Computed values

Within rev-vdW-DF2, the reaction Ru(hfac)2(CO)2* → Ru(hfac)(CO)2* + hfac* on Ru(0001) precovered with 5.0 H per nm² (1.59 nm² cell, hfac: hexafluoroacetylacetonate) (remark: the search may have missed a lower arrangement of the layer; DFT didn't follow the whole path) is found to have a r(Ru···O) of the scissile bond in the transition structure of 2.22 Å, an imaginary frequency of the transition state (magnitude, rigid slab) of 95 1/cm, a net charge on the adsorbate at the saddle point (Bader partitioning) of -1.72 e and a ZPE correction to E_a,fwd of -0.03 eV.